Simulation summary

CdH2O2 (space group P-3m1), sheet, 4 layers; optB88-vdW; energy of cleavage 0.61 J m⁻²
Si₄GeC₃ (space group Pm, monoclinic); GFN1-xTB (tight binding); N(E) within ~0.4 eV of EF 0.111 states/eV per atom; ΔH_mix relative to SiGe (Ama2) and SiC (Ama2) -162.4 meV atom⁻¹
Sr₂CdSi₂O₇ (space group P4̄2₁m, tetragonal); SevenNet-l3i5 (machine-learned potential); E_form -2.69 eV/atom
Mo₃WS₄Se₄ (space group R3m, rhombohedral); PBE+D3(BJ); atomic volume 18.3 Å^3/atom
Ba2CaMoO6 (space group I4/m), neutral O vacancy (6-fold site), 30-atom cell; DFT-r2SCAN (remark: doubtful: the moment doesn't fit the electron count, so bands are partly filled on this k-mesh); total spin moment ms of the cell 1.875 μ_B; largest atomic spin magnetic moment 0.459 μ_B
FeNiC2O6 (space group R-3); CHGNet 0.3.0 (machine-learned potential); bulk modulus B 88 GPa
chalcopyrite BeSnP₂; PET-MAD-S 1.6 (machine-learned potential); atomic volume 19.9 Å^3/atom
cubic barium stannate (space group Pm3̄m, cubic), Li at the Ba position, 1/8 substitution; PET-OMat-S (machine-learned potential); substitution energy 4.51 eV
Al2AsBi (space group R3m), (11-20) surface, 4.2 Å film; revPBE; calculated energy band gap 1.56 eV
Mg2Ag (space group I4/mmm); DFT-PBE (remark: doubtful); N(E) within ~0.4 eV of EF 0.223 states/eV per atom
CdHgSSe (space group P3m1); DFT-PBE; lowest q = 0 optical phonon frequency ν_opt (minus sign if imaginary) 29.56 cm⁻¹
body-centered cubic gold(110), 11.5 Å thick film; DFT-r2SCAN (remark: doubtful: it includes the strain energy of another functional's geometry); surface energy per unit area 0.87 J m⁻²; vs experiment: Au (Fm-3m): mean surface energy = 1.41 J/m² (at melting point, in vacuum, zero creep)